{"formula": "trigonal Co3Zn2Ga", "sg": "P-3m1", "xc": "PBEsol", "formation enthalpy [eV per atom]": -0.14}
{"formula": "cubic CaPb3", "sg": "Pm-3m", "case": "-3% equibiaxial strain in (001), other strain components zero", "xc": "PBEsol", "nearest-neighbor distance averaged over all atoms [angstrom]": 3.338, "minimum distance from Pb to its nearest neighbors [angstrom]": 3.338, "longest Pb bond length in the first coordination shell [angstrom]": 3.390}
{"formula": "cubic Fr2KInCl6", "sg": "Fm-3m", "xc": "PET-MAD-S 1.6 (machine-learned potential)", "formation enthalpy [eV per atom]": -1.99}
{"formula": "alpha-krypton difluoride", "sg": "I4/mmm", "case": "at p = 2 GPa", "xc": "HSE06+D3", "ΔV/V [%]": -13.39}
{"formula": "ScTi4Tl5", "sg": "P4/mmm", "xc": "PET-OMat-S (machine-learned potential)", "arithmetic mean of the Voigt and Reuss shear moduli [GPa]": 39.10, "E_VRH [GPa]": 100.7, "C11 [GPa]": 128.3, "C12 [GPa]": 46.67, "C13 [GPa]": 60.21, "C33 [GPa]": 119.6}
{"formula": "Ca2Ag2Bi2Se3S3", "sg": "Pm", "xc": "MACE-MPA-0 (machine-learned potential)", "bulk modulus K [GPa]": 40}
{"formula": "tetragonal WSiO4", "sg": "I41md", "case": "atomic ordering with Imm2 symmetry", "xc": "CHGNet 0.3.0 (machine-learned potential)", "remark": "doubtful: a label or description may not fit the structure that was computed", "energy difference ΔE with respect to the I41md ordered configuration [meV/atom]": -0.010}
{"formula": "hexagonal Sn3Se4Te2", "sg": "P-6m2", "xc": "rSCAN", "remark": "doubtful", "density of states N(E) averaged over approximately E_F ± 0.2 eV [states/eV per atom]": 0.413}
{"formula": "orthorhombic Ca2Y4Au4ZnAgIn6", "sg": "Imm2", "xc": "HSE06", "V/N [Å3/atom]": 23.1}
{"formula": "tetragonal SrIr4P3", "sg": "P4/mmm", "xc": "PBEsol", "theoretical bandgap [eV]": 0.00}
{"formula": "tetragonal TaZr4W5", "sg": "P4/mmm", "xc": "optPBE-vdW", "density of states N(E) averaged over approximately E_F ± 0.2 eV [states/eV per atom]": 1.456}
{"formula": "monoclinic In4TeS3", "sg": "C2/m", "case": "Cm ordering, 50% unlike pairs", "xc": "PET-MAD-S 1.6 (machine-learned potential)", "arithmetic mean of the Voigt and Reuss shear moduli [GPa]": 16.50, "E_VRH [GPa]": 41.20, "highest Γ-point phonon frequency of the simulation cell [cm^-1]": 318.2, "energy difference ΔE with respect to the Pm ordered configuration [meV/atom]": -3.726, "Hill-averaged Poisson ratio": 0.248, "polycrystalline longitudinal sound velocity [km/s]": 3.063}
{"formula": "rhombohedral Ca2AuO2Cl", "sg": "R-3m", "case": "-2% (0001) biaxial strain", "xc": "PBEsol", "V/N [Å3/atom]": 18.1}
{"formula": "cubic K3SbO4", "sg": "P-43n", "xc": "HSE06", "theoretical bandgap [eV]": 4.41}
{"formula": "NaLiSc2S4", "sg": "P3m1", "case": "-4.5% biaxial strain in the (0001) plane", "xc": "MS2", "electron effective mass [m0]": 0.71}
{"formula": "orthorhombic Mn4OsGe", "sg": "Cmmm", "xc": "PBEsol", "remark": "doubtful", "formation enthalpy [eV per atom]": 0.05}